Simulation summary

[hybrid DFT (HSE06)] Y6FeIn2 (space group P-62m, #189), neutral missing indium atom, supercell of 27 atoms: electronic density of states near the Fermi level (within about 0.4 eV) = 0.645 states/eV per atom, spin polarization around the Fermi energy = 11.51 %, net μ_spin per cell = 4.787 μ_B, maximum local spin moment = 2.469 μ_B
[DFT (r2SCAN)] Ir3Co5 (space group I-4m2, #119): electronic density of states near the Fermi level (within about 0.4 eV) = 0.968 states/eV per atom, spin polarization around the Fermi energy = -44.17 %, maximum local spin moment = 2.075 μ_B
[DFT (r2SCAN)] Hf2ZrN (space group Cmmm), C substituting for N, 1 in 9: electronic density of states near the Fermi level (within about 0.4 eV) = 0.521 states/eV per atom
[hybrid DFT (HSE06)] WC-type molybdenum mononitride, substitutional lanthanum impurity at the molybdenum site, 12.5% La-doped: electronic density of states near the Fermi level (within about 0.4 eV) = 0.357 states/eV per atom
[DFT (PBEsol)] Mg3RhPd2Ga3 (space group P-62m, #189), substitutional lithium impurity at the magnesium site, 1 of 9 replaced: electronic density of states near the Fermi level (within about 0.4 eV) = 0.423 states/eV per atom
[DFT (r2SCAN)] CaCu3S3 (space group R-3, #148), substitutional scandium impurity at the calcium site, 1 of 8 replaced: electronic density of states near the Fermi level (within about 0.4 eV) = 0.613 states/eV per atom
[DFT (PBEsol)] Pd5AuIn3 (space group P63/mcm), Cu substituting for Pd (14-fold site), 1 in 20: electronic density of states near the Fermi level (within about 0.4 eV) = 0.359 states/eV per atom
[rev-vdW-DF2] Pd2Au3In3 (space group P31m), Ag substituting for Au, 1 in 9: electronic density of states near the Fermi level (within about 0.4 eV) = 0.248 states/eV per atom
[DFT (PBEsol)] LaZrPd6 (space group P4/mmm), neutral Pd vacancy (next to 4 La and 8 Pd), 32-atom cell: electronic density of states near the Fermi level (within about 0.4 eV) = 0.202 states/eV per atom
[rVV10] tantalum(IV) sulfide (space group R-3m, #166), substitutional lithium impurity at the tantalum site, 1 of 8 replaced (remark: doubtful): electronic density of states near the Fermi level (within about 0.4 eV) = 0.355 states/eV per atom
[hybrid DFT (HSE06)] Mg2CuGa8 (space group Cmmm, #65): electronic density of states near the Fermi level (within about 0.4 eV) = 0.311 states/eV per atom
[HSEsol] Pd5Zn6 (space group C2/m, #12), substitutional nickel impurity at the palladium site (site 3 of 3), 1 of 15 replaced: electronic density of states near the Fermi level (within about 0.4 eV) = 0.237 states/eV per atom
[DFT (PBEsol)] VRuNiGa (space group I-4m2), Fe substituting for Ni, 1 in 8: electronic density of states near the Fermi level (within about 0.4 eV) = 0.771 states/eV per atom, spin polarization around the Fermi energy = 0.15 %, net μ_spin per cell = 0.397 μ_B, maximum local spin moment = 0.529 μ_B
[DFT (r2SCAN)] ZrPd2Si2 (space group Cmc2_1, #36), neutral missing silicon atom (5-fold site), supercell of 30 atoms: electronic density of states near the Fermi level (within about 0.4 eV) = 0.443 states/eV per atom
[hybrid DFT (HSE06)] AuAgIn4 (space group P4/mmm, #123), substitutional cadmium impurity at the silver site, 1 of 4 replaced (remark: doubtful): electronic density of states near the Fermi level (within about 0.4 eV) = 0.302 states/eV per atom
[MS-PBEl] Pd2SeTeS2 (space group P1): electronic density of states near the Fermi level (within about 0.4 eV) = 0.191 states/eV per atom
[DFT (PBEsol)] marcasite-type ruthenium dinitride, substitutional molybdenum impurity at the ruthenium site, 1 of 8 replaced: electronic density of states near the Fermi level (within about 0.4 eV) = 0.386 states/eV per atom
[hybrid DFT (HSE06)] La2Ir4CuAs3 (space group P-4m2, #115), neutral missing lanthanum atom, supercell of 30 atoms: electronic density of states near the Fermi level (within about 0.4 eV) = 0.318 states/eV per atom
[DFT (r2SCAN)] CaTi2O4 (space group Cmcm, #63): electronic density of states near the Fermi level (within about 0.4 eV) = 0.422 states/eV per atom
[r²SCAN+D3(BJ)] Hf2TiSe3Te3 (space group P3m1), neutral Te vacancy (site 3 of 3), 36-atom cell: electronic density of states near the Fermi level (within about 0.4 eV) = 0.355 states/eV per atom
[OFR2] CuInSn2 (space group P4/mmm, #123): electronic density of states near the Fermi level (within about 0.4 eV) = 0.426 states/eV per atom
[hybrid DFT (HSE06)] Sn4Si12C4Ge11P (space group Cm, #8): electronic density of states near the Fermi level (within about 0.4 eV) = 0.081 states/eV per atom
[DFT (PBEsol)] Hf3Pt4Si4 (space group C2/m, #12), substitutional antimony impurity at the silicon site (next to 3 Hf and 6 Pt), 1 of 12 replaced: electronic density of states near the Fermi level (within about 0.4 eV) = 0.341 states/eV per atom
[MS-B86bl] AgCu3Al6 (space group P3m1, #156): electronic density of states near the Fermi level (within about 0.4 eV) = 0.267 states/eV per atom
[r²SCAN+SOC] LaZnRhGe2 (space group I-4m2, #119), neutral missing rhodium atom, supercell of 25 atoms: electronic density of states near the Fermi level (within about 0.4 eV) = 0.403 states/eV per atom
[DFT (r2SCAN)] CrFe2Ni5 (space group I4/mmm): electronic density of states near the Fermi level (within about 0.4 eV) = 0.881 states/eV per atom, spin polarization around the Fermi energy = -4.38 %, maximum local spin moment = 2.879 μ_B
[r²SCAN+D3(BJ)] NbSn2S3Se3 (space group P3m1, #156), substitutional tellurium impurity at the selenium site (site 1 of 3), 1 of 12 replaced: electronic density of states near the Fermi level (within about 0.4 eV) = 0.239 states/eV per atom
[DFT (PBEsol)] L21 MnRh2Al: electronic density of states near the Fermi level (within about 0.4 eV) = 0.572 states/eV per atom, spin polarization around the Fermi energy = 79.19 %, maximum local spin moment = 3.351 μ_B, magnetocrystalline anisotropy energy (MAE, easy axis positive) = 0.000 meV/atom, uniaxial magnetocrystalline anisotropy constant Ku (positive for easy axis) = 0.000 MJ/m³, atomic orbital magnetic moment (most magnetic element) = 0.029 μ_B
[r²SCAN+rVV10+SOC] Y2AgGa9 (space group P4/mmm), neutral Ga vacancy (site 3 of 4), 24-atom cell: electronic density of states near the Fermi level (within about 0.4 eV) = 0.303 states/eV per atom
[BEEF-vdW] manganese aluminum (space group P4/mmm, #123): electronic density of states near the Fermi level (within about 0.4 eV) = 0.580 states/eV per atom, spin polarization around the Fermi energy = -41.78 %, maximum local spin moment = 2.295 μ_B; vs experiment: MnAl (τ, P4/mmm): ordered moment 1.94 μB (for Mn)
[hybrid DFT (HSE06)] alpha-MoB2 (space group P6/mmm), K substituting for Mo, 1 in 8: electronic density of states near the Fermi level (within about 0.4 eV) = 0.329 states/eV per atom
[HISS] Sc3SiC (space group Pm-3m, #221), neutral missing scandium atom, supercell of 40 atoms: electronic density of states near the Fermi level (within about 0.4 eV) = 0.296 states/eV per atom